orthorhombic Pd7Se4(100) on top of cubic TiN(100) by r²SCAN+rVV10 → work of separation per unit area 1.68 J m-2, closest atomic contact across the interface 2.03 Å, junction contact potential 2.30 eV
orthorhombic Sb2S3(100) on top of cubic GaAs(100), lattice match 2 by r²SCAN+rVV10 → work of separation per unit area 0.309 J m-2, closest atomic contact across the interface 2.43 Å, interface dipole potential -0.572 eV
orthorhombic GdScO3(001) on top of cubic Ge(110) by r²SCAN+rVV10 → work of separation per unit area 1.56 J m-2, closest atomic contact across the interface 1.93 Å, interface dipole potential -1.40 eV
P63/mmc WS2(0001) on R-3 MgPdF6(0001), fit 2 by r²SCAN+rVV10 → work of separation per unit area 0.441 J m-2, closest atomic contact across the interface 2.84 Å, interface dipole potential -2.93 eV
cubic GeTe(100) on top of tetragonal PbBrF(001) by r²SCAN+rVV10 → work of separation per unit area 0.387 J m-2, closest atomic contact across the interface 3.18 Å, interface dipole potential -0.289 eV
cubic MgO(100) on top of trigonal CaMg2Sb2(10-11) by r²SCAN+rVV10 → work of separation per unit area 0.491 J m-2, closest atomic contact across the interface 2.01 Å, interface dipole potential -0.469 eV
tetragonal Cs2HgO2(001) on top of hexagonal BN(0001) by r²SCAN+rVV10 → work of separation per unit area 0.252 J m-2, closest atomic contact across the interface 3.41 Å, interface dipole potential -0.175 eV
I-42d ZnSnP2(110) on Pm-3m SrTiO3(100), fit 4 by r²SCAN+rVV10 → work of separation per unit area 0.786 J m-2, closest atomic contact across the interface 2.09 Å, interface dipole potential 0.570 eV
rhombohedral Bi2Te3(0001) on top of cubic TlBr(110) by r²SCAN+rVV10 → work of separation per unit area 0.283 J m-2, closest atomic contact across the interface 3.51 Å, interface dipole potential -0.192 eV
Im-3m Ta(110) on Pm-3n V3Sb(110) by r²SCAN+rVV10 → work of separation per unit area 4.95 J m-2, closest atomic contact across the interface 2.32 Å, junction contact potential 1.18 eV
tetragonal MnO2(110) on top of monoclinic Ga2O3(100) by r²SCAN+rVV10 → work of separation per unit area 0.629 J m-2, closest atomic contact across the interface 2.05 Å, interface dipole potential -0.00770 eV
cubic PbS(110) on top of cubic BAs(110) by r²SCAN+rVV10 → work of separation per unit area 0.979 J m-2, closest atomic contact across the interface 1.87 Å, interface dipole potential -0.868 eV